crystal; symmetry; method; remark; net moment [μB per atom]
coffinite (uranium(IV) silicate); -; r²SCAN; -; 0.00
potassium osmate (K2OsO4); P-62m; HSE; -; 0.00
NiPtZn2; Pnma; r²SCAN+rVV10; -; 0.00
Ho5In3; P4/mbm; r²SCAN; "4f moments left out; the magnetic order is undecided"; 0.09
K2CrSbF6; R-3m; r²SCAN+U; -; 0.05
LiCu3Ni4O8; C2/m; r²SCAN; the magnetic order is undecided; 0.09
Rb3CuF5; P4/mbm; r²SCAN; the magnetic order is undecided; 0.11
Ba(PF6)2; P-421m; r²SCAN+rVV10; -; 0.00
LiCu2P; Cmcm; r²SCAN; -; 0.00
BaFeGaO4; P6_3; r²SCAN+U; -; 0.00
Eu3S2F4; I4/mmm; GGA-PBE; -; 2.11
La2Pt2CdH5; P4/mbm; r²SCAN+D4; -; 0.00
NiCu6Sn2; P3m1; r²SCAN; -; 0.00
GaTaO4; Pc; r²SCAN+rVV10; -; 0.00
rubidium tetrafluoroborate (RbBF4); I-42m; r²SCAN+rVV10; -; 0.00
Ce2Ir4Si3P; P4mm; GGA-PBE; -; 0.09
LaAuAs; P6_3/mmc; r²SCAN; -; 0.00
RbAg; Pm-3m; r²SCAN; -; 0.00
TlScTe2; R-3m; GGA-PBE; -; 0.00
CuRhTe; P4/nmm; r²SCAN+rVV10; -; 0.00
CsMoCl4; Cmcm; r²SCAN+U+rVV10; -; 0.00
K2NaMnBr6; P2_1/c; r²SCAN+U; -; 0.40
ScNbGe; P4/nmm; r²SCAN; -; 0.21
KTcH7; I4/mmm; r²SCAN; -; 0.00
LiYS2; Cmmm; HSE; -; 0.00
Mg2In2Te5; C2; GGA-PBE; -; 0.00
Sb4Si3O12; P-43m; GGA-PBE; -; 0.00
RaCd2As2; P-3m1; HSE; -; 0.00
FeOs; Pm-3m; r²SCAN; -; 0.00
chalcopyrite silver indium selenide; I-42d; GGA-PBE; -; 0.00
KEuNb2O6; Imm2; r²SCAN; the magnetic order is undecided; 0.68
Cs2CuBi; Cmcm; GGA-PBE; -; 0.00